DFT results

r²SCAN predicts that a Zn atom (bonded to 4 O; 3.20 Å from the defect) at an O vacancy holding one H (charge +1; as H on metal; the missing O was bonded to 2 In and 1 Ga; nearest metals Ga at 1.8 Å, In at 2.0 Å, In at 2.4 Å, Zn at 3.2 Å and Zn at 3.3 Å) in a-InGaZnO₄ obtained at a quenching rate of 3 K ps⁻¹ (remark: such values missed their lab check; a learned potential made the glass) has an electric quadrupole interaction constant C_Q(⁶⁷Zn) of 23.0 MHz and an electric-field-gradient (EFG) asymmetry η of 0.62.